Calculated properties

Within transition-state theory on rev-vdW-DF2 on r²SCAN+rVV10 geometries, one Xe atom in amorphous GeSe2 (remark: not checked against measurements; a learned potential made the glass; uncertain by an order of magnitude or more; a real film may be far more permeable; in some cells what the saddle joins is unconfirmed, or counted from a lower form of the glass, or the top is approximate, as no saddle converged) is found to have a log10 of the permeability in mol/(m s Pa) (dilute gas, 25 °C, median over 5 cells) of -34.9, a log10 of the permeability in mol/(m s Pa) (dilute gas, 200 °C, median over 5 cells) of -27.2 and a log10 of the permeability in mol/(m s Pa) (dilute gas, 400 °C, median over 5 cells) of -23.3.